Computed values

## RuF(CO)3(g) dissociating to RuF(CO)2(g) and CO(g)
CCSD(T)//ωB97X-D3(BJ) results
remark: not checked against measurements
dissociation energy at 0 K: 1.03 eV

## unimolecular decomposition of InCl2(g) to InCl(g) and Cl(g)
ωB97M-V//ωB97X-D3(BJ) results
remark: not checked against measurements
dissociation energy at 0 K: 1.87 eV

## the gas-phase dissociation GeMeEt → GeEt + CH3
CCSD(T)//ωB97X-D3(BJ) results
remark: not checked against measurements
dissociation energy at 0 K: 2.74 eV

## gas-phase dissociation SiCl3(OPh) → SiCl3 + OPh
r2SCAN-D4//ωB97X-D3(BJ) results
remark: not checked against measurements
dissociation energy at 0 K: 3.86 eV